| formula | case | method | remark | result |
|---|---|---|---|---|
| Al₀.₆₈₇₅In₀.₃₁₂₅As/Al₀.₄₃₇₅In₀.₅₆₂₅P heterostructure on a (110) InP substrate | - | HSE06 + SOC | - | electron barrier from the first layer into the second -0.073 eV; hole barrier from the first layer into the second 0.249 eV; calculated first layer's gap 1.633 eV; calculated second layer's gap 1.809 eV |
| Pb(001) on top of V-terminated VB₂(0001) (aluminium diboride type) | - | r²SCAN+rVV10 | - | work of separation 2.66 J/m²; work of adhesion (at most twice the metal's surface energy) 0.93 J/m²; contact angle 0 degrees; spacing 2.31 Å |
| interface between crystalline HfNbN₂ and a-HfO₂, interfacial oxygen 2 nm⁻² | - | r2SCAN | a learned potential made the glass | work function of the parted electrode 4.972 eV; unrelaxed work of separation 4.302 J/m² |
| TaNi2Ga on c-BN(001) | - | r2SCAN | - | interface energy 4.41 J/m² |
| cubic GaP(110) with a tetragonal MoSi₂(001) overlayer | - | r²SCAN+rVV10 with HSE06 band edges | this method failed a lab check: a barrier's change between two metals on one substrate | electron barrier 1.36 eV; hole barrier 0.85 eV |
| P63mc AlN(11-20) on Pnnm FeP2(010) | - | r²SCAN+rVV10 with HSE06 band edges | - | valence offset (film less substrate) -1.64 eV; conduction offset (film less substrate) 2.39 eV |
| In0.9375Al0.0625As/In0.625Al0.375As0.3125P0.6875 on InP(110) | - | HSE06 + SOC | - | electron barrier from the first layer into the second 0.564 eV; hole barrier from the first layer into the second 0.538 eV; calculated first layer's gap 0.496 eV; calculated second layer's gap 1.598 eV |
| orthorhombic Sn₂S₃(001) on top of grossite CaAl₄O₇(100) | - | r²SCAN+rVV10 | - | work of separation 0.48 J/m²; shortest distance across 2.09 Å; interface dipole 1.90 eV |
| BL ScTe₃ | - | r²SCAN+rVV10 | this method failed a lab check: work of separation | work of separation 0.389 J/m² |
| VIr on top of diamond(001) | - | r2SCAN | - | interface energy 4.12 J/m² |
| cubic ZrRu(100) on top of rhombohedral CrBr₃(0001) | - | r²SCAN+rVV10 | - | shortest distance across 2.68 Å; interface dipole -1.16 eV |
| a-Hf₀.₈Sc₀.₂O₁.₉ gate dielectric on GaN | - | r2SCAN | a learned potential made the glass | insulator density 7.743 g/cm³; insulator's optical permittivity 3.948 |
| Al₀.₁₂₅Ga₀.₈₇₅As₀.₃₇₅Sb₀.₆₂₅/Al₀.₁₂₅Ga₀.₈₇₅As₀.₅₆₂₅Sb₀.₄₃₇₅ heterostructure on a (001) InP substrate | - | HSE06 + SOC | - | electron barrier from the first layer into the second -0.147 eV; hole barrier from the first layer into the second 0.162 eV; calculated first layer's gap 0.828 eV; calculated second layer's gap 0.843 eV |
| RuO₂(110)/monolayer MoSSe (S side down) junction | - | r²SCAN+rVV10 | - | unrelaxed work of separation 0.414 J/m²; spacing 2.345 Å; work function of the contact 5.458 eV; change of vacuum level on adding the sheet -0.758 eV |
| P6/mmm NbAu2(10-10) on Pm-3m SrMnO3(111) | - | r²SCAN+rVV10 with HSE06 band edges | this method failed a lab check: a barrier's change between two metals on one substrate | electron barrier 0.28 eV; hole barrier 1.67 eV |
| orthorhombic SrCaSn(001) on top of cubic C(111) | - | r²SCAN+rVV10 | - | shortest distance across 2.26 Å |
| PdSn4 on GaAs(001) | - | r²SCAN with HSE06 band edges | this method failed its lab check | electron barrier 0.66 eV; hole barrier 0.57 eV |
| rhombohedral BiFeO₃(112̄0) with a L12 ThRh₃(110) overlayer | - | r²SCAN+rVV10 with HSE06 band edges | this method failed a lab check: a barrier's change between two metals on one substrate | electron barrier 1.36 eV; hole barrier 2.02 eV |
| La(111) on CaO(110) (rock salt structure) | - | r²SCAN+rVV10 | - | spacing 2.43 Å |
| tetragonal MgSiAs₂(110) on top of tetragonal AgInS₂(110) | - | r²SCAN+rVV10 | - | work of separation 0.91 J/m²; shortest distance across 2.20 Å; interface dipole -0.28 eV |
| F interstitial at the NiSi₀.₅Ge₀.₅(101̄)/Si₀.₅Ge₀.₅(111) interface | 0.94×10¹⁴ cm⁻² | r2SCAN | another sort of site lies lower; the Fermi level reaches a band edge; an idealized interface; this method failed its lab check | shift of the electron barrier (doped less clean) 0.13 eV |
| In in place of Ga at the interface of Au(001) on GaAs(001) | 1.56×10¹⁴ per cm² | r2SCAN | an idealized interface; this method failed its lab check on Si and Ge | segregation energy (from the interior of GaAs) -0.32 eV; shift of the electron barrier (doped less clean) 0.02 eV |
| cubic ZrRu(110) on top of hexagonal Si₃N₄(101̄0) | - | r²SCAN+rVV10 | this method failed a lab check: work of separation | work of separation 3.54 J/m² |
| trigonal CaCd₂As₂(101̄1) on top of trigonal CaSb₂O₆(101̄1) | - | r²SCAN+rVV10 | - | work of separation 0.88 J/m²; shortest distance across 2.21 Å; interface dipole -0.73 eV |